Computed values

- Si(100)-(2×1):H,OH in which every dimer carries one OH and one H and every OH sits on the same side of the row, etch step (*Si)2(*SiH)Si(OH) + HBr(g) → (*Si)2SiBr(OH) + *SiH2 (HBr breaking the Si-Si dimer bond), A = 1.18 nm² per surface cell: transition-state theory on r2SCAN+rVV10 (remark: this method missed its lab check on barriers) log10 of the reaction rate per free site (s⁻¹) from the gas at 1 Torr and 25 °C -5.7, log10 of the reaction rate per free site (s⁻¹) from the gas at 1 Torr and 250 °C -2.2, log10 of the reaction rate per free site (s⁻¹) from the gas at 1 Torr and 600 °C -0.2, log10 of the rate coefficient in s⁻¹ for crossing the activation barrier from the adsorbed state, 25 °C -3.3, log10 of the rate coefficient in s⁻¹ for crossing the activation barrier from the adsorbed state, 250 °C 3.7, log10 of the rate coefficient in s⁻¹ for crossing the activation barrier from the adsorbed state, 600 °C 7.5
- α-cristobalite SiO$_{2}$(101) terminated by 4.9 non-geminal single silanol groups per nm², reaction O-Si(nPr)(OMe)2* + H2O → O-Si(OH)(OMe)2* + C3H8 (co-reactant's ligand exchange; following O-H* + Si(nPr)(OMe)3 → O-Si(nPr)(OMe)2* + MeOH; the grafted Si is bonded to one O of the surface), lateral cell area of 1.63 nm²: transition-state theory on HSE06-D3(BJ)//r2SCAN+rVV10 (remark: r2SCAN+rVV10 missed its lab check on barriers; a higher saddle may lie on the way) log10 of the reaction rate per free site in s⁻¹ from the gas at 1 Torr and 100 °C -22.4, log10 of the reaction rate per free site in s⁻¹ from the gas at 1 Torr and 200 °C -17.3, log10 of the reaction rate per free site in s⁻¹ from the gas at 1 Torr and 300 °C -13.9, log10 of the reaction rate per free site in s⁻¹ from the gas at 1 Torr and 400 °C -11.5, lg(k/s⁻¹), adsorbed state → TS, at 100 °C -18.8, lg(k/s⁻¹), adsorbed state → TS, at 200 °C -12.2